Simulation summary

Formula	Case	Method	Remark	Harmonic wavenumber [1/cm]
otherwise hydrogen-covered silicon (110) face	band of the Si-Si stretch of SiH3 bonded to Si (mixed with the motion of the slab's own bonds; Si-Si stretch of SiH2 bonded to two Si; one mode per cell) at the reacting site before the step Si2H5* → SiH* + SiH4(g) (at two bonded surface atoms (Si-Si2H5 and Si-H)), 1.3 nm² supercell	DFT-PBEsol	less sure, as it couples to atoms that were held	400